Calculated properties

formula	system	method	remark	shortest bond length Ta-Ta [Å]	longest bond length Ta-Ta [Å]	bond length Ta-As (to the adsorbate) [Å]
bare Ta(110)	surface Ta atom (bonded to 10 Ta, and to As of the adsorbate; 0.1 Å above the adsorbate-free surface's top heavy atom) beside reacted AsH3 (split into As (on Ta) and 3 × H (on Ta)), coverage 0.81 per nm²	r²SCAN+rVV10	other products may be lower	2.82	3.33	2.92